monoclinic ZrO₂ (P2₁/c), Cl_O-Al_Zr, charge -1, spin 1/2, on the O site with 3 Zr at a mean 2.09 Å, about C1 symmetry, nucleus: Zr with 7 O at 2.07 to 2.27 Å, 3.19 Å from the atom with the most spin
functional: r2SCAN on HSE06 geometries
remark: hardly checked against measurements for such a metal; the orbital term is left out, and may be large; the isotropic part lacks core polarization; in a test radical the isotropic part was over 25% off the all-electron value
axial hyperfine parameter b of ⁹¹Zr (defined by A∥ = a + 2b): -6.43 MHz